Simulation summary

Crystal	Space group	Case	Functional	Result
PtIr₃	R-3m	(11-20) slab, t_film = 6.8 Å	r2SCAN	mean nearest-neighbour (NN) spacing 2.602 Å; vertical distance between the film's topmost and bottommost nuclei 5.398 Å; minimum interatomic distance 2.574 Å
SnSe₃	P2₁/m	(100) slab, t_film = 11.1 Å	PBEsol	mean nearest-neighbour (NN) spacing 2.487 Å; vertical distance between the film's topmost and bottommost nuclei 8.899 Å; minimum interatomic distance 2.210 Å
Co₂Ir₂Ru	-	(0001) film, around 10 Å in thickness, indices relative to the ordered structure's axes, outermost Ir exchanged for Ag	PBEsol	mean nearest-neighbour (NN) spacing 2.557 Å; thickness between the outermost atoms 8.484 Å; separation between a replacement atom and the closest atom in the rest of the thin film 2.720 Å
GaAu₂Zr	-	(110) film, roughly 9 Å in thickness, outermost Au sites occupied by Cu	PBEsol	mean nearest-neighbour (NN) spacing 2.695 Å; thickness between the outermost atoms 7.063 Å; separation between a replacement atom and the closest atom in the rest of the thin film 2.596 Å
TiZr₂N₂	C2/m	(001) slab, t_film = 11.3 Å	r2SCAN	mean nearest-neighbour (NN) spacing 2.065 Å; vertical distance between the film's topmost and bottommost nuclei 9.990 Å; minimum interatomic distance 1.875 Å
rutile tungsten dioxide	P4₂/mnm	(101) slab, t_film = 9.4 Å	r2SCAN	mean nearest-neighbour (NN) spacing 1.951 Å; vertical distance between the film's topmost and bottommost nuclei 8.361 Å; minimum interatomic distance 1.877 Å
TaGeSb	-	(100) film, around 7 Å in thickness, indices relative to the ordered structure's axes, outermost Ta exchanged for V	PBEsol	mean nearest-neighbour (NN) spacing 2.647 Å; thickness between the outermost atoms 5.617 Å; separation between a replacement atom and the closest atom in the rest of the thin film 2.496 Å
Ti₂Se	C2/m	(100) slab, t_film = 13.7 Å	r2SCAN	mean nearest-neighbour (NN) spacing 2.599 Å; vertical distance between the film's topmost and bottommost nuclei 11.48 Å; minimum interatomic distance 2.541 Å